{"compound": "PdZrGe2", "space_group": "Pmc2_1, no. 26", "method": "GGA-PBEsol", "N(E) within ~0.2 eV of EF [states/eV per atom]": 0.514}
{"compound": "SnC", "space_group": "P6_3mc, no. 186", "method": "PET-OMAD-S (machine-learned potential)", "volume [Å3/atom]": 15.9}
{"compound": "GaBAsSb", "space_group": "Pmm2", "method": "PET-OMat-S (machine-learned potential)", "elastic Debye temperature θD [K]": 324.8}
{"compound": "Ni2PdCoSi2Ge2", "space_group": "Pm, no. 6", "system": "keeping the PtPdNi2Si2Ge2 lattice", "method": "GGA-PBEsol", "N(E) within ~0.2 eV of EF [states/eV per atom]": 0.334}